| Compound | Space group | Case | Method | Remark | Result |
|---|---|---|---|---|---|
| cubic BP | - | 10 GPa | GFN1-xTB (tight binding) | - | hole mass (harmonic mean over directions) 0.243 m_e |
| In | I4/mmm | -2.4% uniaxial deformation along [100] | PBE+D3 | doubtful: the k-mesh, or the interpolation on it, may be too coarse | energy relative to the unstrained cell 0.804 meV/atom; uniaxial stress, positive in tension -0.631 GPa |